DFT results

Task: estimate the ωB97M-V//ωB97X-D3(BJ) result for the fragmentation of an isolated SnH3(SiH3) molecule into SnH3⁻ and SiH3 upon electron attachment (remark: not checked against measurements).
Answer: 0 K thermochemical limit for the reaction 0.99 eV